sphalerite (zinc sulfide), migration of the Li interstitial, path: the lowest for long-range travel, charge +1 by PBEsol (remark: not checked against measurements) → lowest principal value of the saddle's elastic dipole less the ground state's orientation average (positive if it expands the crystal) -1.0 eV, middle principal value of the saddle's elastic dipole less the ground state's orientation average (positive if it expands the crystal) 1.7 eV, highest principal value of the saddle's elastic dipole less the ground state's orientation average (positive if it expands the crystal) 1.7 eV
tellurium-I, interstitial Fe atom (Fe_i) by HSE06 (remark: an unsure finite-size correction; a lower state may be missing; spin-orbit coupling matters here, and is left out; less sure for a partly filled d or f shell; a charge may not be stable; this method missed its lab check) → transition level above valence band (+2/+1) 0.28 eV, transition level below conduction band (+2/+1) 0.34 eV
uncoated rutile-phase SnO2(110), ordered monolayer of the thiol C11H25NS (R-SH → RS* + H*, R = 11-aminoundecyl, H* on a surface anion), 2-molecule cell, 3.11 molecules/nm² by rev-vdW-DF2 (remark: this kind of calculation missed its lab check; sensitive to the slab's thickness; such tilts were far too large) → mean tilt of the tails from the surface normal 55.5 degrees
Ti in P63/mmc, Cl trapped at a vacancy, Cl next to 5 Ti, including the vacancy's formation, Cl taken from HCl with release of H2 by PBEsol on rescaled r²SCAN geometries (remark: not checked against measurements) → solution energy (without zero-point energy) 1.34 eV, solution energy (with zero-point energy from r2SCAN) 1.34 eV
V_S near the a-SiO2/1L-MoS2 interface, 1.5 Å into the monolayer MoS2 from interface 1, at a site bonded to 3 Mo, Fermi level at the VBM of monolayer MoS2, against orthorhombic S8 by r²SCAN+rVV10 (remark: one site in one model; a nearby site is lower; a lower state of another sort isn't counted; includes a wider rearrangement of the stack; not converged with the cell's size; not checked against measurements) → formation energy (charge -2) 6.42 eV
bare (111)-oriented platinum surface, O atom (bonded to 3 Pt of the surface) of reacted O3 (split into O2 (on Pt) and O (on Pt)), 0.94 nm⁻² coverage by PBEsol ΔSCF on r²SCAN+rVV10 geometries (remark: other products may be lower) → core-level O 1s binding energy (from the Fermi level, calibrated to one measured line) 530.26 eV
titanium trialuminide (TiAl3) in I4/mmm, migration of the S interstitial, transport along [001], the axis of lowest mobility by PBEsol + harmonic transition-state theory on rescaled r²SCAN geometries and vibrations (remark: not checked against measurements; one saddle of the network is mostly a move of host atoms, with an assumed prefactor; most of the impurity would be trapped at vacancies, so a measured diffusivity would be lower) → log10 of the diffusivity in m²/s (100 °C) -20.6, log10 of the diffusivity in m²/s (400 °C) -13.4, log10 of the diffusivity in m²/s (800 °C) -10.2, activation energy of diffusion (Arrhenius slope at 400 °C) 1.19 eV, log10 of the diffusion prefactor D0 in m²/s (400 °C) -4.5
clean Si(001)-2×1, band of the symmetric Si-C stretch of C bonded to four Si (mixed with the motion of the slab's own bonds; skeletal bend at C bonded to four Si; one mode per cell) at the reacting site after the step SiH2Cl2(g) → SiHCl2* + H* (at the two atoms of one dimer (bare Si and bare C)), 2.4 nm² cell by PBEsol (remark: the product may have lower forms) → harmonic wavenumber 576 cm-1
reaction Ni(CH2CHCH2)2* → Ni(CH2CHCH2)* + CH2CHCH2* on Ni-terminated δ-Ni2Si(100) (axes b < a < c) precovered with 13.4 Si per nm², periodic surface cell of 1.05 square nanometres by rev-vdW-DF2 (remark: this method missed its lab check on clean surfaces' barriers; the surface itself rearranges) → activation barrier from the adsorbed reactant 0.29 eV, energy of the transition state relative to the gas-phase reactant -2.64 eV
a-SiO2 on a-InGaZnO4 (model 2), O atom (bonded to 2 Ga at 1.84 to 1.86 Å and 1 Zn at 2.06 Å; 2.6 Å from the defect's centre; 3.3 Å into the amorphous InGaZnO4 from the interface) at an O vacancy with 2 N in place of 2 O beside it (charge +5; spin moment 1 μB; 4.0 Å into the amorphous InGaZnO4 from the interface) in a stack by PBEsol ΔSCF on HSE06 geometries (remark: atoms' shifts narrowly missed their lab check; one small model of the interface; includes a wider rearrangement of the stack; an unsure alignment; atoms move off their sites; the defect has rebonded away from its first site) → initial-state part of the O 1s shift (relative to the same atom without the defect) 1.62 eV, final-state (screening) part of the O 1s shift (relative to the same atom without the defect) -0.07 eV
reaction SiN(C(CH3)(NCH3))(CH3)* → Me-amd* + Si* on Ni/Si-terminated NiSi(010) (axes b < a < c), Me-amd: N,N'-dimethylacetamidinate by harmonic transition-state theory on r²SCAN+rVV10//rev-vdW-DF2 (remark: the same calculation in rev-vdW-DF2 missed its lab check on barriers) → log10 of the forward rate constant in s⁻¹ (200 °C) 8.2, log10 of the forward rate constant in s⁻¹ (300 °C) 8.9, log10 of the forward rate constant in s⁻¹ (400 °C) 9.5, log10 of the backward rate constant in s⁻¹ (300 °C, per site at unit coverages) 4.2
tungsten (W) in Im-3m, (301) surface plane, off-cut from (100), not reconstructed by PBEsol (remark: not checked against measurements) → surface energy 4.12 J/m2; vs measured: W (bcc, Im-3m): mean surface energy = 2.8 J/m²
titanium disilicide (TiSi2) in Cmcm, Au diffusion via vacancies, on the Si site, paired with a V_Si, axes a < c < b by optB86b-vdW on r²SCAN geometries (remark: not checked against measurements) → solute-vacancy binding energy (positive if they attract) -0.16 eV
Mo substituting for Cu at the Σ5 (310)[001] symmetric tilt grain boundary in θ-CuAl2, 1.1 solute atoms per nm² by r2SCAN (remark: not checked against measurements; may include another fault beside the boundary; a lower, rearranged form isn't counted) → segregation energy from the same sort of site in bulk CuAl2 (negative if bound) (most stable site) -0.14 eV
otherwise clean Ge(001)-2×1, strained by −3.0% in its plane, reaction SiH2* → SiH* + H* (decomposition of an adsorbed fragment; the group's H moves to a surface Ge atom that is bonded to its site) bridging neighbouring atoms of two dimers in one row (Ge and Ge), 2.41 nm² cell by HSE06-D3(BJ)//r²SCAN+rVV10 (remark: r2SCAN+rVV10 missed its lab check on barriers; a state with two lone dangling bonds may have a lower, spin-polarized form) → activation barrier 1.24 eV, reverse barrier 0.71 eV
a free-standing (001) film of 6 cation layers cut from polar orthorhombic (Pca21) ZrO2, polar axis c, 1×2 cell, with 2 × (OH⁻ added on the positive face and H⁺ added on the negative face), doped with 2 Sc for Zr and 1 O vacancy per 53 Å² cell, dopants in the outermost cation layer at the polarization's positive face by one-shot HSE06 on r²SCAN+rVV10 orbitals and geometries (remark: not checked against measurements; includes a lasting rearrangement of the host; sensitive to the arrangement of H; the k-mesh can miss a band edge) → ionisation energy (polarization's positive face) 7.50 eV, ionisation energy (polarization's negative face) 6.45 eV, electron affinity (polarization's positive face) 2.35 eV, electron affinity (polarization's negative face) 1.30 eV, calculated band gap (counting any surface states) 5.15 eV
WC in P-6m2, Y migration by the vacancy mechanism, on W's site, paired with a vacancy of W, rich limits set by the pure elements or spontaneous vacancies, ignoring other compounds by optB86b-vdW on r²SCAN geometries (remark: the same calculation in r2SCAN missed its lab check; may not be converged with the cell's size; diffusion in real samples may be far faster) → activation energy of diffusion with equilibrium vacancies (W-rich) 9.44 eV, activation energy of diffusion with equilibrium vacancies (C-rich) 8.95 eV
hydroxylated wurtzite ZnO(10-10) with 3.0 terminal OH, 3.0 bridging OH and 3.0 H2O per nm², In atom (in C2H6In; bonded to 2 C, and to 2 O of the surface) of the adsorbed product of the step O-H* + InMe3 → O-InMe2* + CH4, 0.75 nm⁻² coverage by PBEsol ΔSCF on r²SCAN+rVV10 geometries (remark: not checked against measurements; the product may have lower forms) → core-level In 3d5/2 binding-energy shift (relative to In bonded to 3 C in gaseous InMe3) -1.21 eV
amorphous SiO2 with 4.1 OH/nm², band of the Si-O stretch of OH bonded to Si (mixed with the Si-O stretch of O bonded to Hf and Si; the higher in wavenumber of 2 such; one mode per cell) at the reacting site after the step O-H* + O-HfBr3* → (O)2HfBr2* + HBr (earlier: HfBr4 binds at O-H and loses Br as HBr), slab model with a cell area of 1.5 nm² by r²SCAN+rVV10 (remark: one small patch, and a learned potential made the glass; the product may have lower forms) → mean length of the stretching bonds 1.606 Å, Cartesian force constant between the bond's two atoms (along the bond) 29.5 eV/Å², share of the named motion in the band 44 %
a-GaZnO (Ga:Zn = 2:1), O atom (bonded to 2 Ga and 1 Zn; 3.73 Å from the defect) at an O vacancy (charge +2; the missing O was bonded to 3 Ga; nearest metals Ga at 2.5 Å, Ga at 3.3 Å, Zn at 3.3 Å, Zn at 3.4 Å and Ga at 3.5 Å) by r2SCAN (remark: not checked against measurements; a learned potential made the glass; includes a lasting rearrangement of the glass; without the cell's charged background, about 0.2 eV higher per unit of positive charge; with the core hole its sign may differ) → initial-state O 1s binding-energy shift (relative to its element's mean in the defect-free film) 0.32 eV, initial-state O 1s binding-energy shift (relative to the same atom without the defect) 0.17 eV
wurtzite gallium nitride in P6_3mc, N self-interstitial next to Mn on the Ga site (N_i–Mn_Ga), ground-state configuration in each charge state by HSE06 (remark: not checked against measurements) → relaxation volume (charge +1, Fermi level at the valence band top) 10.7 Å³, relaxation volume (charge +1, Fermi level at the conduction band bottom) 16.8 Å³, slope of the formation energy with tensile biaxial strain in the (001) plane (charge +1, Fermi level at the valence band top) -301 meV/%, slope of the formation energy with tensile strain under uniaxial stress along [100] (charge +1, Fermi level at the valence band top, minimum over orientations) -135 meV/%, slope of the formation energy with tensile strain under uniaxial stress along [100] (charge +1, Fermi level at the valence band top, maximum over orientations) -68 meV/%
cubic indium phosphide in F-43m, Au on the In site (Au_In), charge +1, spin 3/2, about Td symmetry, nucleus: In with 4 P at 2.56 Å, 7.22 Å from the atom with the most spin, mean of 12 alike by PBEsol on HSE06 geometries (remark: the ground state is unsure; a mean over unlike nuclei or directions; not a gapped ground state in this method; the isotropic part lacks core polarization) → isotropic ¹¹⁵In hyperfine coupling a -4.73 MHz, axial ¹¹⁵In hyperfine coupling b (A∥ = a + 2b) -0.12 MHz
clean GaSb(110) surface, reaction H2O(g) → OH* + H* (dissociative adsorption; OH goes to the Ga atom and H to the Sb atom) at two bonded surface atoms (bare Ga and bare Sb), 1.58 nm² simulation cell by RPBE//r²SCAN+rVV10 (remark: r2SCAN+rVV10 missed its lab check on barriers) → activation barrier (from the adsorbed state) 1.42 eV, transition-state energy (relative to the separated reactants) 1.09 eV, reverse barrier 0.65 eV
cyclo[CCHCHCHCH] adsorbed on the Ir(211) surface bearing 5.5 O per nm², periodic surface cell of 1.09 square nanometres by rev-vdW-DF2 (remark: this method missed its lab check on clean surfaces) → formation energy (against CH4(g) and H2(g)) 4.90 eV, change in adsorption energy from the clean surface (positive if weaker) 0.87 eV
dissociation of adsorbed CH3CH2I into adsorbed CH3CHI and H on Ni(111) by r²SCAN+rVV10//rev-vdW-DF2 (remark: the same calculation in rev-vdW-DF2 missed its lab check; the path may rise further; only an estimate, as no saddle converged; a reactant or product has no intact minimum; further bonds break past the saddle) → activation barrier from the adsorbed reactant 0.25 eV, energy of the transition state relative to the gas-phase reactant -0.93 eV
aqueous [Ga(C3H2O4)2(H2O)2]⁻ + C3H2O4²⁻ ⇌ [Ga(C3H2O4)3]³⁻ + 2 H2O, ligand, in any protonation state: malonate by LC-ωPBE-D3(BJ)/SMD//B3LYP-D4 with no outer waters (remark: the same calculation in ωB97M-V/SMD missed its lab check; the method's mean absolute error on like measurements is 10.4 log units) → log10 of the binding constant at 25 °C 12.6
aqueous cleavage of the Si-As bond of SiF3-AsH2 (a cluster model of arsenic-doped silicon) by F⁻, microsolvated by 3 extra waters, 1 mol/L etchant, associative route by ωB97M-V/SMD//B3LYP-D4 (remark: this method missed its lab check) → Gibbs energy of the first intermediate relative to the separated reactants (adduct, 25 °C) -19.3 kJ/mol, Gibbs energy of the second transition state relative to the separated reactants (Si-O forms, 25 °C) 1.0 kJ/mol, Gibbs energy of the second intermediate relative to the separated reactants (adduct, 25 °C) -7.3 kJ/mol, Gibbs energy of the third transition state relative to the separated reactants (Si-As breaks and 2 H transfers, 25 °C) 28.6 kJ/mol, Gibbs energy of the product complex relative to the separated reactants (25 °C) -101.9 kJ/mol
β-Si3N4(0001) with 6.0 NH2 and 6.0 NH per nm², C atom (in C4FeO4; bonded to O and Fe; one of 4 alike) of the adsorbed product of the step Fe(CO)5 → Fe(CO)4* + CO, coverage 0.67 per nm² by r²SCAN+rVV10 (remark: the product may have lower forms) → bond length C-O 1.16 Å, bond length C-Fe 1.78 Å, height above the adsorbate-free surface's top heavy atom 2.1 Å
bare monoclinic HfO2(-111), N atom (bonded to 3 Si, and to Hf of the surface) of intact adsorbed trisilylamine, coverage 0.76 per nm² by r²SCAN+rVV10 (remark: at best metastable, as a reacted form is lower) → shortest bond length N-Si 1.77 Å, longest bond length N-Si 1.88 Å, bond length N-Hf (to the surface) 2.43 Å, height above the adsorbate-free surface's top heavy atom 1.0 Å
the gas-phase ligand exchange TiHCpCl2 + BH3 → TiH2CpCl + BH2Cl by collision-limit rate theory on PW6B95-D3(BJ)//ωB97X-D3(BJ) (remark: not checked against measurements; no saddle was found, and the real rate may be far lower; the pair may be trapped as a complex) → log10 of an upper bound on the rate constant in cm³ molecule⁻¹ s⁻¹ (100 °C, high-pressure limit) -21.3, log10 of an upper bound on the rate constant in cm³ molecule⁻¹ s⁻¹ (200 °C, high-pressure limit) -18.5, log10 of an upper bound on the rate constant in cm³ molecule⁻¹ s⁻¹ (300 °C, high-pressure limit) -16.7, log10 of an upper bound on the rate constant in cm³ molecule⁻¹ s⁻¹ (400 °C, high-pressure limit) -15.4
rutile (titanium dioxide), Os on the Ti site (Os_Ti), overall spin moment 1 μB when the defect charge is +3, 2 μB when it is +2 by HISS (remark: depends on the cell's size; such barriers missed their lab check, and real ones can be far lower) → Marcus capture barrier (electron capture at charge +3) 1.16 eV
dissociation of adsorbed AlHI into AlI* and H* on Al-terminated NiAl(100) by rev-vdW-DF2 → Al-H distance in the transition state (breaking bond) 2.75 Å, magnitude of the transition state's imaginary frequency (rigid slab) 495 cm-1, net Bader charge on the adsorbate in the transition state -0.81 e, zero-point correction to the forward barrier -0.06 eV